| Compound | Space group | measured | Method | Remark | Result |
|---|---|---|---|---|---|
| fcc palladium | - | density = 12 g/cm³ (cubic, 293 K) | PBEsol | doubtful | volumetric mass density 12.11 g/cm3 |
| TiNbN2 | No. 123 | - | PBEsol | - | density of electronic states g(E) within roughly 0.2 eV on either side of the Fermi level 0.430 states/eV per atom; average Fermi velocity 8.424 10⁵ m/s |